Calculated properties

1. amorphous In-Ga-Zn oxide (In:Ga:Zn = 1:4:1), O atom (bonded to 2 In, 1 Ga and 1 Zn at 2.00 to 2.13 Å), defect-free, quenched sample 8: r2SCAN with semicore states (remark: such values missed their lab check; a learned potential made the glass) ¹⁷O C_Q 1.63 MHz
2. HBr over fluorinated m-ZrO2(001) (7.5 F_br per nm²), coverage 0.93 per nm², reacted: split into Br (on Zr) and H (on O), 1 Br-H bond opened: rev-vdW-DF2//r2SCAN+rVV10 (remark: not checked against measurements; other products may be lower) reactive chemisorption energy, gas-phase reference (negative = exothermic) -1.09 eV
3. Al(CH3)2Cl adsorbed on Al/Sc-terminated Al3Sc(111) precovered with 8.6 CH3 per nm², 1.16 nm² cell: optB88-vdW//rev-vdW-DF2 (remark: the same calculation in rev-vdW-DF2 missed its lab check on clean surfaces; an adsorbed state may be short-lived; it binds differently on the clean surface) ΔE_ads relative to the clean surface (positive = weaker adsorption) 0.67 eV
4. first transition state in the aqueous cleavage of the Si-N bond of Si(OPO(OH)2)(OH)2-NHSiH3 (a cluster model of nitride in phosphoric acid) by water (helped by NH3), 3 further explicit waters, etchant at 1 mol/L, associative path; at this point: Si-O forms and H transfer: ωB97M-V/SMD//B3LYP-D4 Wiberg bond index of the Si–N bond to the leaving group 0.51, IAO charge on the central Si atom 1.89 e, IAO charge on the leaving N -0.94 e, WBI(Si–O, forming) 0.17
5. corundum (aluminum(III) oxide), germanium substitutional on aluminum neighboring a germanium substitutional on aluminum, charge -1, spin 1/2, about C1 symmetry, nucleus: O with 3 Al at 1.81 to 1.97 Å and 1 Ge at 1.97 Å, 1.97 Å from the atom with the most spin: r2SCAN on HSE06 geometries (remark: this charge is never the stable one; in a test radical the isotropic part was over 25% off the all-electron value) isotropic ¹⁷O hyperfine constant A_iso -115 MHz, ¹⁷O anisotropic HFCC A_aniso (A∥ = A_iso + 2A_aniso) -18.3 MHz
6. gas-phase dissociation CrCpF → CrCp + F: ωB97M-V//ωB97X-D3(BJ) (remark: not checked against measurements) bond dissociation energy at 0 K 5.67 eV
7. monoclinic HfO2 (P21/c), Ta on Hf's site next to interstitial N, in its lowest form at each charge: hybrid DFT (HSE06) (remark: the pair may not be bound; not checked against measurements) formation enthalpy change ΔHf of the defect (q = +2, EF = E_VBM) at -1.5% hydrostatic volumetric strain -36 meV, formation enthalpy change ΔHf of the defect (q = +2, EF = E_VBM) at +1.5% hydrostatic volumetric strain 14 meV, formation energy at -2% (001) biaxial strain relative to the unstrained crystal, charge state +2, Fermi level at the valence band maximum -64 meV, formation energy at +2% (001) biaxial strain relative to the unstrained crystal, charge state +2, Fermi level at the valence band maximum -9 meV, formation energy change ΔE_form at the VBM for defect charge +2 (uniaxial stress ∥ [100], -1% strain) -68 meV, formation energy change ΔE_form at the VBM for defect charge +2 (uniaxial stress ∥ [100], +1% strain) 68 meV
8. molybdenum monocarbide (P-6m2), beryllium diffusion via vacancies, on the C sublattice, in a pair with one C vacancy: DFT (r2SCAN) QTAIM (Bader) net atomic charge of Be at the saddle point 1.24 e, local magnetic moment on Be in the transition state 0 μ_B, transition-state relaxation volume 5.5 Å³, minimum Be-Mo distance at the transition state 2.21 Å, minimum Be-C distance at the transition state 2.83 Å